Computed values

tBuCOOH adsorbed on bare Mo(110), coverage 0.89 per nm², intact; vdW-DF2; shortest C(adsorbate)-Mo(surface) bond length: 2.28 Å